nickel digermanide (NiGe2) in Fm-3m / r²SCAN / magnetic moment per atom: 0.0 μB/atom
NaGaGeS4 in I-4 / r²SCAN+rVV10 / average volume per atom: 23 Å³ per atom